reaction Rh(Me-amd)(CO)2* + O* → Rh(Me-amd)(CO)* + CO2* on Rh(111), Me-amd: N,N'-dimethylacetamidinate | RPBE//rev-vdW-DF2 (remark: this method puts whole depositions too far uphill) | reaction energy (each species adsorbed separately) -0.21 eV
amorphous ternary oxide containing indium and zinc in a mole ratio of 1 to 1, O atom (bonded to 2 In and 2 Zn; 3.48 Å from the defect) at an O vacancy (charge +2; the missing O was bonded to 3 In and 1 Zn; nearest metals Zn at 2.1 Å, In at 2.2 Å, In at 2.5 Å, In at 2.7 Å and Zn at 3.4 Å) | LAK on r2SCAN geometries (remark: such values missed their lab check; a learned potential made the glass) | quadrupole coupling C_Q of ¹⁷O -1.24 MHz
calcium monosilicide (Cmcm), vacancy on the Si sublattice | DFT-r2SCAN (remark: this method missed its lab check on diffusion in compounds; uses lower magnetic states in which it wasn't relaxed) | effective formation energy (stoichiometric crystal at 300 °C) 1.41 eV
Sr/Si co-substituted wurtzite AlN with cation-site fractions of 8.33% Sr and 8.33% Si, zero stress, one Al40Sr4Si4N48 special quasirandom structure (SQS) | DFT-HSE06 (remark: this method missed its lab check) | calculated band gap (counting any defect levels) 4.13 eV
W_4 cluster on 1L-MoSe2, no reaction with the surface | DFT-PBEsol (remark: the same calculation in r2SCAN+rVV10 missed its lab check; rests on an intact structure that is metastable against reacting with the surface) | energy of the heaped or upright form less the flat-lying form -1.36 eV
an isolated pair of neutral Pt and Hg atoms, lowest electronic state found, spin-unrestricted | scalar-relativistic CCSD(T) (remark: unlike r2SCAN's) | net number of unpaired spins (0.45 Å apart) 2
BCl3 adsorbed on bare W(110), coverage 0.88 per nm², intact | vdW-DF2 (remark: the same calculation in r2SCAN+rVV10 missed its lab check; at best metastable, as a reacted form is lower in r2SCAN+rVV10) | adsorption energy (negative if bound) -1.08 eV
gas-phase ion-pair formation e⁻ + APTES → CH3CH2OSi(OCH2CH3)CH2CH2CH2NH2⁺ (rearranged) + OEt⁻ + e⁻, parent molecule: (3-aminopropyl)triethoxysilane | B2GP-PLYP-D3(BJ)//ωB97X-D3(BJ) (remark: not checked against measurements) | thermochemical threshold energy at 0 K 7.18 eV
gaseous NH3, name: ammonia | binary-encounter-Bethe (BEB) theory on Hartree-Fock orbitals with an ωB97M-V threshold (remark: not checked against measurements) | total electron-impact ionization cross section at 12 eV 0.102 Å² | total electron-impact ionization cross section at 15 eV 0.378 Å² | total electron-impact ionization cross section at 20 eV 0.945 Å² | total electron-impact ionization cross section at 30 eV 1.93 Å² | total electron-impact ionization cross section at 50 eV 2.82 Å² | total electron-impact ionization cross section at 70 eV 3.06 Å²
SiCH3 adsorbed on C49 TiSi2(021) with Si termination (a < c < b setting) | RPBE//rev-vdW-DF2 (remark: the same calculation in rev-vdW-DF2 missed its lab check) | formation energy (against CH4(g), SiH4(g) and H2(g)) -0.03 eV
CHNH2(a) → NH2(a) + CH(a) at the Al-terminated Al3Ta(110) surface | harmonic transition-state theory on RPBE//rev-vdW-DF2 | log10 of the forward rate constant in s⁻¹ (200 °C) 7.5 | log10 of the forward rate constant in s⁻¹ (300 °C) 8.6 | log10 of the forward rate constant in s⁻¹ (400 °C) 9.4 | log10 of the backward rate constant in s⁻¹ (300 °C, per site at unit coverages) -2.0
α-cristobalite SiO2(101) with a single-silanol density of 4.9 nm⁻², band of the antisymmetric C-H stretch of CH3 bonded to C (12 modes per cell) at the reacting site after the step O-H* + Mo(NtBu)2(NMe2)2 → O-Mo(NtBu)2(NMe2)* + HNMe2, supercell cross-section 1.6 nm² | r2SCAN+rVV10 (remark: such values missed their lab check in r2SCAN+rVV10; the product may have lower forms) | harmonic wavenumber of the band's lowest mode 3087 cm-1 | harmonic wavenumber of the band's highest mode 3127 cm-1 | harmonic wavenumber (as seen by a field normal to the surface) 3104 cm-1 | harmonic wavenumber (as seen by a field parallel to the surface) 3099 cm-1